{"compound": "amorphous In-Ga oxide (In:Ga = 1:5)", "system": "O atom (bonded to 1 In and 2 Ga; 3.12 Å from the defect) at interstitial H (charge -1; as a hydroxyl; nearest metals Ga at 2.5 Å, Ga at 2.5 Å, Ga at 2.7 Å, Ga at 3.0 Å and Ga at 3.1 Å)", "method": "r2SCAN", "remark": "such values missed their lab check; a learned potential made the glass; metals trap two of the electrons, and in HSE06 such forms are almost never as stable as charge +1; includes a lasting rearrangement of the glass; the sign means little, as η is near 1", "oxygen-17 quadrupolar coupling C_Q [MHz]": 5.17, "asymmetry ηQ of the quadrupole coupling tensor": 0.96}